CsKZn2As2 [P-3m1], (11-20) surface, 8.4 Å film by GGA-PBEsol -> ionization potential 3.55 eV
Ga2SiSe [I-42d], (110) surface, 10.0 Å film by LDA -> ionization potential 5.17 eV
Ga₃In₃SeTe₅ [Cm], sheet, 2 ML by mBEEF (remark: doubtful) -> ionization potential 5.34 eV
InGaTe3 [P21/c], (001) surface, 16.6 Å film by r²SCAN -> ionization potential 5.33 eV
Cl₄MgTl₂ [C2/m], (010) slab, thickness t = 9.5 Å by MS0 -> ionization potential 6.78 eV
As₃BiS₆ [P2₁/m], sheet, 2 ML by HSE06+D3 -> ionization potential 5.60 eV
ordered In₀.₂₅Al₀.₇₅As₀.₂₅Sb₀.₇₅ [Cm], (010) slab, thickness t = 6.5 Å by r²SCAN -> ionization potential 5.19 eV
Pb₃S₂Se₂Sn [P4/mmm], (110) slab, thickness t = 11.9 Å by LDA -> ionization potential 4.58 eV
Cs₂H₆Si [Fm3̄m], (110) slab, thickness t = 8.9 Å by HISS+SOC -> ionization potential 5.26 eV
Cd₃Se₂Te [Imm2], (010) slab, thickness t = 13.2 Å by HSE -> ionization potential 5.86 eV
ordered Mg₀.₅Cd₀.₅S [Pna2₁], (100) slab, thickness t = 3.5 Å by HSE -> ionization potential 6.74 eV
CdGeN₂, (010) film, ~14 Å thick, indexed on the ordered crystal's axes, outermost Cd replaced by Hg by GGA-PBEsol -> ionization potential 5.92 eV